First-principles data

We ran HSE06 on TaTi5C3 (R3) (remark: doubtful: it includes the strain energy of another functional's geometry) and found that its formation energy is -0.74 eV per atom.
When the indium manganese gallium fluoride InMnGaF6 (P312) is calculated with r²SCAN, the formation energy is -2.64 eV per atom.
We ran RPA@r2SCAN on Mo2P3 (P-6m2) and found that its formation energy is -0.55 eV per atom.
When Ga2In2S5Te (Cm) is calculated with HSE06+D3(BJ), the formation energy is -0.77 eV per atom.
We ran MS2 on NaKSeS (P3m1) and found that its formation energy is -0.91 eV per atom.
We ran PBEsol on CsRbSeTe (P3m1) and found that its formation energy is -0.88 eV per atom.
We ran vdW-DF-cx on V2Rh3 (Immm) (remark: doubtful: it includes the strain energy of another functional's geometry) and found that its formation energy is -0.34 eV per atom.
When the barium lanthanum nickel antimonide BaLaNi2Sb2 (P-3m1) is calculated with r²SCAN, the formation energy is -0.86 eV per atom.
When CCuNO (P63mc) is calculated with PBEsol, the formation energy is -0.12 eV per atom.
We ran r2SCAN+SOC on Hg3Mg3S5Te (P3m1) and found that its formation energy is -0.92 eV per atom.
We ran PBEsol on intermetallic Sc2AgIn (Fm-3m) and found that its formation energy is -0.43 eV per atom.
When intermetallic Mo6RhCu (Pm-3) is calculated with r²SCAN (remark: doubtful: it includes the strain energy of another functional's geometry), the formation energy is 0.08 eV per atom.
When HfTi4NbN6 (P4/mmm) is calculated with r²SCAN, the formation energy is -1.79 eV per atom.
When intermetallic GaAl5 (P-3m1) is calculated with r²SCAN, the formation energy is 0.03 eV per atom.
When InGaPSb (P21/m) is calculated with PET-MAD-S 1.6 (machine-learned potential), the formation energy is -0.03 eV per atom.
When Sc2Se (P63mc) is calculated with r2SCAN+D3(BJ)-ATM, the formation energy is -1.17 eV per atom.